Calculations on the gas-phase oxidative addition Ir(C2H4)Cp + N2H4 → Ir(C2H4)(NH2)2Cp with ωB97X-D3(BJ) yield a Hirshfeld stockholder charge of the first reactant's iridium atom of 0.16 e, a length of the N-N bond of the second reactant that undergoes reaction of 1.42 Å, a N-N Mayer bond order (reacting bond, second reactant) of 1.08 and a Hirshfeld charge q(N) at the reaction centre of the second reactant of -0.23 e.